AgLa$_{2}$Si (space group P2$_{1}$/m, monoclinic), neutral Ag vacancy, 32-atom cell, μ$_{i}$ = μ$_{i}$(pure element) by LDA (remark: doubtful: it includes the strain energy of another functional's geometry) → ΔE$_{f}$ 1.11 eV
ordered In$_{0.5}$Ga$_{0.5}$P$_{0.5}$As$_{0.5}$ (space group R3m, rhombohedral), neutral P vacancy (site 2 of 4), 48-atom simulation cell by PBEsol (remark: doubtful: the moment doesn't fit the electron count, so bands are partly filled on this k-mesh) → total spin moment m$_{s}$ of the cell 0.593 μ_B, largest local spin magnetic moment μ$_{spin}$ 0.041 μ_B
Bi$_{2}$Ir (space group C2/m, monoclinic) by HSE06 (remark: doubtful: it includes the strain energy of another functional's geometry) → formation energy from the elements -0.08 eV atom⁻¹
Sc3Au2Cu (space group P4/mmm), (101) surface, 9.4 Å film by PBEsol → specific surface energy 1.67 J m-2
ordered In$_{0.25}$Ga$_{0.375}$Al$_{0.375}$As (space group R3m, rhombohedral), C substitutional on As (site 5 of 8), with 4.17% carbon by r²SCAN-L → calculated highest occupied to lowest unoccupied eigenvalue gap 0.000 eV
2H-TaS2 (space group P63/mmc), Cl substituting for S, 1 in 16 by rVV10 → substitutional energy -0.66 eV
InNbTi$_{2}$ (001) (space group Cmcm, orthorhombic), 4.7 Å thick film by PBEsol (remark: doubtful: the cells may differ in a second way, such as a distortion that only some of them made, so their differences needn't come from the stated change) → specific surface energy 1.81 J m-2
Al$_{6}$AgNiTi$_{4}$ (space group Imm2, orthorhombic), neutral O interstitial defect, 24-atom simulation cell by optB86b-vdW → density of states N(E) averaged over approximately E$_{F}$ ± 0.4 eV 0.597 states/eV per atom